DFT results

With HSEsol, we obtain for Tl2SeCl6 [Fm-3m] a calculated band gap of 3.2 eV. Calculations on SrZrO3 [Cmcm] with DD-r2SCANH with spin-orbit coupling yield a calculated band gap of 6.1 eV. With HSE, we obtain for SnF3 [Fm-3m] a calculated band gap of 4.3 eV. Calculations on Ag2Al2Te3S [C2] with r2SCAN+rVV10 yield a calculated band gap of 1.7 eV. With r2SCAN+rVV10, we obtain for LiSrN [P42/mmc] a calculated band gap of 0.6 eV. Calculations on Ag3Se4Cl [R3m] with HSEsol yield a calculated band gap of 1.4 eV. Calculations on HgGeN2 [Pna21] with HSE yield a calculated band gap of 1.2 eV. Calculations on perovskite KMgH3 with r2SCAN+rVV10 yield a calculated band gap of 3.2 eV.